r2SCAN+rVV10 predicts that a pair of C-on-Se defects facing each other across a suspended 2H-WSe₂ monolayer (remark: not checked against measurements) has a binding energy of the complex (neutral pair from neutral constituents, positive if bound) of 0.21 eV. r2SCAN+rVV10 predicts that Mn on Mo's site beside an adatom of H in free-standing monolayer 2H-MoSe2 (remark: the same atoms are lower as another defect; not checked against measurements) has a binding energy of the complex (neutral pair from neutral constituents, positive if bound) of 1.26 eV. rev-vdW-DF2 gives a pair of O-on-Te defects facing each other across a suspended 2H-MoTe₂ monolayer (remark: not checked against measurements) a binding energy of the complex (neutral pair from neutral constituents, positive if bound) of 0.32 eV.